Ti(NH3)CpCl2 adsorbed on N/Ti-terminated TiN(100)
functional: rev-vdW-DF2
remark: this method missed its lab check; some starts fell apart, so it may be short-lived
formation energy referenced to solid Ti and gas-phase CH₄, HCl, NH₃ and H₂: 0.02 eV

NHN adsorbed on the Mo(111) surface
functional: RPBE//rev-vdW-DF2
remark: the same calculation in rev-vdW-DF2 missed its lab check
E_form using NH₃ gas and H₂ gas as references: 1.28 eV

Hf(HN(CH3)2)(N(CH3)2)N adsorbed on Hf/N-terminated HfN(100)
functional: r2SCAN+rVV10//rev-vdW-DF2
remark: the same calculation in rev-vdW-DF2 missed its lab check; the program warned about an electronic state
ΔE_form (ref. Hf(s), CH₄(g), NH₃(g), H₂(g)): 0.82 eV

CHCCHCCHCO adsorbed on the Ru(0001) surface
functional: optB88-vdW//rev-vdW-DF2
remark: the same calculation in rev-vdW-DF2 missed its lab check
formation energy relative to CH₄(g), H₂O(g) and H₂(g): 5.57 eV